First-principles data

| compound | symmetry | system | method | remark | result |
|---|---|---|---|---|---|
| trigonal Cd$_3$Zn$_3$S$_2$Te$_4$ | P3m1, trigonal | - | PET-OMAD-S (machine-learned potential) | - | formation energy -0.43 eV per atom |
| Ga3Al4P3As4 | R3m | - | r2SCAN | - | lowest optical phonon at the zone centre (negative if imaginary) 43.13 cm⁻¹; mean lattice thermal conductivity at 300 K 34.49 W/(m K); lattice thermal conductivity across the c axis at 300 K 40.77 W/(m K); lattice thermal conductivity along the c axis at 300 K 21.93 W/(m K); mean lattice thermal conductivity at 300 K with a single isotope of each element 35.12 W/(m K) |
| orthorhombic CaAg$_3$Ga$_2$ | Cmmm, orthorhombic | (001)-plane biaxial strain: -2% | r2SCAN | - | density of states within about 0.2 eV of the Fermi level 0.306 states/eV per atom; mean in-plane stress, positive in tension -3.119 GPa |
| tetragonal Pb$_6$HgSe$_7$ | I4/mmm, tetragonal | - | SevenNet-0 (machine-learned potential) | without LO-TO splitting | highest zone-center phonon 159 cm⁻¹ |
| hexagonal ZnTa$_3$B$_8$ | P6/mmm, hexagonal | - | PBEsol | - | volume 9.1 Å³ per atom |
| monoclinic ZrWSn$_2$S$_8$ | C2/m, monoclinic | - | PET-MAD-S 1.6 (machine-learned potential) | - | bulk modulus 38 GPa |
| Hf3ZrO8 | Pm | - | PBEsol | - | volume 9.8 Å³ per atom |
| trigonal SrMgAu$_2$Sn$_2$ | P$\bar{3}$m1, trigonal | keeping the SrMgAu$_2$Ga$_2$ lattice | r2SCAN | - | lowest optical phonon at the zone centre (negative if imaginary) 54.92 cm⁻¹ |
| monoclinic La$_2$InSbTe$_6$ | Cm, monoclinic | - | MACE-MPA-0+D3(BJ) (machine-learned potential) | - | volume 35.4 Å³ per atom |
| trigonal CoNiCuAl$_3$ | P3m1, trigonal | (11$\bar{2}$0)-plane biaxial strain: +1.6% | r2SCAN | - | phonon-limited resistivity at 300 K 9.0 μΩ cm |
| orthorhombic Ti$_2$NbCo$_6$Ga$_3$ | Immm, orthorhombic | - | r2SCAN | - | density of states within about 0.4 eV of the Fermi level 0.386 states/eV per atom; spin polarisation near the Fermi level 66.55 %; highest zone-centre vibration of the computed cell 293.5 cm⁻¹; largest spin moment on one atom 0.945 μB; energy of mixing from TiCo2Ga and NbCo2Ga in the Fm-3m structure 3.793 meV/atom |
| tetragonal Mg$_3$Pt$_2$Au | P4/mmm, tetragonal | (110)-plane biaxial strain: +0.75% | PBEsol | without LO-TO splitting | highest zone-center phonon 313 cm⁻¹ |
| rhombohedral Ag$_2$ZrCl$_6$ | R$\bar{3}$, rhombohedral | (0001)-plane biaxial strain: -1% | r²SCAN+D3(BJ) | - | energy relative to the unstrained cell 0.573 meV/atom; mean in-plane stress, positive in tension -0.384 GPa |
| rhombohedral Cu$_2$MoBr$_6$ | R$\bar{3}$, rhombohedral | (0001)-plane biaxial strain: -2.4% | r²SCAN+D3(BJ) | - | volume 24.7 Å³ per atom |
| BiScO2S | P4mm | - | BEEF-vdW | - | volume 18.3 Å³ per atom |
| trigonal In$_3$AlPSb$_3$ | P3m1, trigonal | - | PBEsol | - | elastic constant C33 99.08 GPa; elastic constant C44 18.66 GPa; Poisson's ratio (Hill average) 0.307; Vickers hardness (empirical estimate) 3.235 GPa; longitudinal speed of sound in a polycrystal 3.856 km/s; transverse speed of sound in a polycrystal 2.033 km/s |
| monoclinic titanium tritelluride (TiTe$_3$) | P2$_1$/m, monoclinic | - | r²SCAN-L | - | density of states within about 0.2 eV of the Fermi level 0.347 states/eV per atom |
| monoclinic Al$_3$PAsSb | Cm, monoclinic | under 1 GPa | PBEsol | - | lowest optical phonon at the zone centre (negative if imaginary) 70.88 cm⁻¹; mean lattice thermal conductivity at 300 K 27.69 W/(m K); mean lattice thermal conductivity at 300 K with a single isotope of each element 28.06 W/(m K) |
| tetragonal V$_2$Sn | I4/mmm, tetragonal | - | LDA | - | formation energy -0.09 eV per atom |
| In3Ga2B2As7 | R3m | - | r2SCAN | - | lowest optical phonon at the zone centre (negative if imaginary) 31.43 cm⁻¹ |
| hexagonal YScNi$_4$Ga$_2$ | P$\bar{6}$m2, hexagonal | - | HISS+SOC | - | density of states within about 0.2 eV of the Fermi level 0.439 states/eV per atom |
| tetragonal Cu$_2$AlBSe$_4$ | I$\bar{4}$, tetragonal | - | r2SCAN | - | lowest optical phonon at the zone centre (negative if imaginary) 69.25 cm⁻¹; mean electronic relative permittivity 7.835; long-wavelength refractive index (mean over directions) 2.799 |
| cubic Sr$_3$ZnO | Pm$\bar{3}$m, cubic | - | r²SCAN-L | - | density of states within about 0.2 eV of the Fermi level 0.896 states/eV per atom |
| orthorhombic AlBNAs | Pmm2, orthorhombic | keeping the AlBNP lattice | r2SCAN | - | lowest optical phonon at the zone centre (negative if imaginary) 203.7 cm⁻¹ |